## threefold vacancy beside Sr in HfO2, 4 nm on 1 nm of SiO2 with a dipole of +0.2 V
VASP (PBEsol, Makov-Payne) results
E_binding: 1.79 eV
threshold drift as log₁₀(ΔVTH/1 mV): 1.51
common logarithm of the gate leakage in amperes per square centimeter: -2.70
log10 RTS noise [µV]: 3.19